Calculations on BH on Rh(100) with RPBE//rev-vdW-DF2 (remark: the same calculation in rev-vdW-DF2 missed its lab check; some starts fell apart, so it may be short-lived) yield an E_form using BH3 gas and H2 gas as references of -2.07 eV.